Calculated properties

Within r²SCAN, a (011)-oriented In₄IrCa surface (space group Pmma) is found to have a surface formation energy of 0.86 J/m2.
Ni₂FeB (space group Pnma) was studied in r²SCAN, where its mean atomic volume equals 9.5 Å3/atom.
Within r2SCAN+rVV10, SnCuY₃Se₇ (space group P6₃) is found to have a net magnetization of 0.00 μ_B/atom.
Ge5Te6 (space group C2/m) was studied in r²SCAN, where its density ρ equals 5.50 g/cm^3, its formation energy with respect to competing phases equals 59 meV atom⁻¹ and its cohesion energy equals 3.00 eV atom⁻¹.